First-principles data

Q: What does DFT-HSE06 give for tetragonal ZnIn2SnP4 in I-4, #82?
A: The highest zone-centre vibrational wavenumber from HSE06, excluding the LO shift is 357 1/cm, the maximum IR mode intensity calculated with HSE06 is 1574 km/mol per formula unit, the HSE06 total integrated infrared absorption intensity per unit volume is 14.64 km/mol per Å³, the HSE06 IR intensity ratio I_max/ΣI is 56 % and the frequency ω of the mode with the highest IR intensity at the HSE06 level is 308 1/cm.